Calculated properties

AlMe2Cl adsorbed on β-Si3N4(0001) with 6.0 Cl and 6.0 NH per nm², coverage 0.67 per nm², intact by rev-vdW-DF2//r2SCAN+rVV10 (remark: not checked against measurements; counts from the monomer, though the vapour can be largely dimers; at best metastable, as a reacted form is lower in r2SCAN+rVV10) → adsorption energy (negative if bound) -0.38 eV
cyclo[C(CH2CH3)(SiI3)CHCHCHCH] adsorbed on Ni/Si-terminated NiSi(111) by optB88-vdW//rev-vdW-DF2 (remark: the same calculation in rev-vdW-DF2 missed its lab check) → adsorption energy (negative if bound) -1.86 eV, formation energy (against CH4(g), SiH4(g), HI(g) and H2(g)) 3.03 eV
NH3 on the (101) surface of α-cristobalite SiO2 carrying 4.9 NH2 groups per nm², coverage 0.61 per nm², intact by r2SCAN+rVV10 (remark: not checked against measurements; the surface is metastable, as it has a lower form) → adsorption energy (negative if bound) -0.42 eV
SiMe3(NMe2) adsorbed on hydroxylated rutile SnO2(110), with 4.7 terminal OH and 4.7 bridging OH per nm², coverage 0.78 per nm², intact by r2SCAN+rVV10 in VASP (remark: not checked against measurements; depends on the slab's thickness) → adsorption energy (negative if bound) -0.80 eV
Co(iPr-amd)2 adsorbed on Co/Si-terminated CoSi2(110), iPr-amd: N,N'-diisopropylacetamidinate by RPBE//rev-vdW-DF2 (remark: the same calculation in rev-vdW-DF2 missed its lab check; may be bound too weakly, as this method favours another spin) → adsorption energy (negative if bound) 0.94 eV, formation energy (against Co(s), CH4(g), NH3(g) and H2(g)) 19.38 eV
Rh(Me-amd)(CO)2 adsorbed on Al/Rh-terminated RhAl(110), Me-amd: N,N'-dimethylacetamidinate by rev-vdW-DF2 (remark: this method missed its lab check) → adsorption energy (negative if bound) -3.02 eV, formation energy (against Rh(s), CH4(g), NH3(g), H2O(g) and H2(g)) 6.13 eV
MoOCl2/t-MoSi2(112) (Si-terminated) by rev-vdW-DF2 (remark: this method missed its lab check; some starts fell apart, so it may be short-lived) → adsorption energy (negative if bound) -4.08 eV, formation energy (against Mo(s), HCl(g), H2O(g) and H2(g)) -3.00 eV
(3-dimethylaminopropyl)dimethylindium adsorbed on hydroxylated wurtzite ZnO(10-10), with 3.0 terminal OH, 3.0 bridging OH and 3.0 H2O per nm², coverage 0.75 per nm², intact by RPBE-D3//r2SCAN+rVV10 (remark: not checked against measurements) → adsorption energy (negative if bound) -0.77 eV
HCl on the Si(100)-(2×1):H surface, one H on every dimer atom, coverage 0.85 per nm², intact by CCSD(T)-corrected RPA+rSE//r2SCAN+rVV10 (remark: not checked against measurements) → adsorption energy (negative if bound) -0.17 eV
OH adsorbed on bare InP(110), coverage 0.68 per nm², intact by RPBE-D3//r2SCAN+rVV10 (remark: the same calculation in r2SCAN+rVV10 missed its lab check) → adsorption energy (negative if bound) -2.02 eV
atomic F adsorbed on bare Rh(111), coverage 1.01 per nm² by RPBE (remark: the same calculation in r2SCAN+rVV10 missed its lab check) → adsorption energy (negative if bound) -3.30 eV, adsorption energy (against half a free F2 molecule) -2.32 eV
SiMe4 adsorbed on a free monolayer of MoS2, coverage 0.72 per nm², intact by ωB97M-V//r2SCAN+rVV10 (remark: not checked against measurements) → adsorption energy (negative if bound) -0.43 eV
adsorbed [Cu(acac)2] on the (111) surface of copper, acac: acetylacetonate by RPBE//rev-vdW-DF2 (remark: the same calculation in rev-vdW-DF2 missed its lab check) → adsorption energy (negative if bound) 0.94 eV, formation energy (against Cu(s), CH4(g), H2O(g) and H2(g)) 14.35 eV
SiMeCl3 adsorbed on bare α-Al2O3(0001), coverage 0.73 per nm², intact by ωB97M-V//r2SCAN+rVV10 (remark: not checked against measurements; at best metastable, as a reacted form is lower in r2SCAN+rVV10) → adsorption energy (negative if bound) -0.94 eV
Ta(NMe2)5 adsorbed on bare NiAl(110), coverage 1.08 per nm², intact by rev-vdW-DF2 (remark: the same calculation in r2SCAN+rVV10 missed its lab check) → adsorption energy (negative if bound) -0.93 eV
cyclo[CH2CH2CH2CH2CH2CH2] adsorbed on Ru/Si-terminated CsCl-type RuSi(110) by rev-vdW-DF2 (remark: this method missed its lab check) → adsorption energy (negative if bound) -0.56 eV, formation energy (against CH4(g) and H2(g)) 3.25 eV
CH3* on Al-terminated θ-CuAl2(001) by RPBE//rev-vdW-DF2 (remark: the same calculation in rev-vdW-DF2 missed its lab check) → adsorption energy (negative if bound) -1.95 eV, formation energy (against CH4(g) and H2(g)) 0.42 eV
MeCpH adsorbed on Pt(111), MeCpH: 1-methylcyclopentadiene by r2SCAN+rVV10//rev-vdW-DF2 (remark: the same calculation in rev-vdW-DF2 missed its lab check) → adsorption energy (negative if bound) -2.90 eV, formation energy (against CH4(g) and H2(g)) 4.42 eV
Al(acac)(CH3)2 adsorbed on Ru(10-11), acac: acetylacetonate by rev-vdW-DF2 (remark: this method missed its lab check) → adsorption energy (negative if bound) -3.06 eV, formation energy (against Al(s), CH4(g), H2O(g) and H2(g)) 1.62 eV
Ni(acac)2 adsorbed on Ni(111), acac: acetylacetonate by RPBE//rev-vdW-DF2 (remark: the same calculation in rev-vdW-DF2 missed its lab check) → adsorption energy (negative if bound) 1.53 eV, formation energy (against Ni(s), CH4(g), H2O(g) and H2(g)) 14.39 eV
SiBr3I adsorbed on Si-terminated C54-TiSi2(111) by rev-vdW-DF2 (remark: this method missed its lab check) → adsorption energy (negative if bound) -0.54 eV, formation energy (against HBr(g), SiH4(g), HI(g) and H2(g)) -3.45 eV
SiH2(NEt2)2 adsorbed on bare Mo(110), coverage 0.65 per nm², intact by vdW-DF2 (remark: the same calculation in r2SCAN+rVV10 missed its lab check; at best metastable, as a reacted form is lower in r2SCAN+rVV10) → adsorption energy (negative if bound) -1.90 eV
NEt3 adsorbed on bare α-MoO3(010), coverage 0.77 per nm², intact by rev-vdW-DF2//r2SCAN+rVV10 (remark: the gap nearly closes, so it's sensitive to the cell and method) → adsorption energy (negative if bound) -0.76 eV
SiH4 adsorbed at the fluorinated (-111) face of monoclinic HfO2, 18.3 F per square nanometre, coverage 0.76 per nm², intact by RPA+rSE@PBEsol//r2SCAN+rVV10 (remark: not checked against measurements; the surface is metastable, as it has a lower form) → adsorption energy (negative if bound) -0.32 eV
N2O/H:4H-SiC(0001), with each top-layer Si bonded to a single H, coverage 1.02 per nm², intact by HSE06-D3//r2SCAN+rVV10 (remark: not checked against measurements; at best metastable, as a reacted form is lower in r2SCAN+rVV10) → adsorption energy (negative if bound) -0.16 eV
C2H2 adsorbed on clean cubic TaN(100) (distorted), coverage 0.65 per nm², intact by vdW-DF2 (remark: the same calculation in r2SCAN+rVV10 missed its lab check; the clean slab has a lower form in this method; the thin slab distorts; the surface is metastable, as it has a lower form; a bond of the surface opens) → adsorption energy (negative if bound) -1.82 eV
SiH2Cl2 on the bare (101) surface of anatase TiO2, coverage 0.86 per nm², intact by HSE06-D3//r2SCAN+rVV10 (remark: not checked against measurements; at best metastable, as a reacted form is lower in r2SCAN+rVV10) → adsorption energy (negative if bound) -0.85 eV
W(CO)6-adsorbed hydroxylated m-ZrO2 (-111) surface, 4.5 bridging OH groups/nm², coverage 0.75 per nm², intact by ωB97M-V//r2SCAN+rVV10 (remark: not checked against measurements) → adsorption energy (negative if bound) -0.77 eV
N2O on a Si0.5Ge0.5(100) slab with Si-bound OH and Ge-bound H on each dimer, on alternating sides of the row, coverage 0.82 per nm², intact by ωB97M-V//r2SCAN+rVV10 (remark: not checked against measurements; one random arrangement of the alloy; at best metastable, as a reacted form is lower in r2SCAN+rVV10) → adsorption energy (negative if bound) -0.32 eV
surface-bound HCN on silicon-terminated TaSi2(10-12) by rev-vdW-DF2 (remark: this method missed its lab check) → adsorption energy (negative if bound) -2.08 eV, formation energy (against CH4(g), NH3(g) and H2(g)) 1.13 eV
PH3 adsorbed on hydroxylated bixbyite Y2O3(111), with 3.1 bridging OH per nm², coverage 0.52 per nm², intact by ωB97M-V//r2SCAN+rVV10 (remark: not checked against measurements) → adsorption energy (negative if bound) -0.48 eV
SiMe4 adsorbed on TiN(111), with a full layer of O in the places of the next N, and H on one O in three, coverage 1.08 per nm², intact by rev-vdW-DF2 (remark: not checked against measurements; an idealized termination) → adsorption energy (negative if bound) -0.46 eV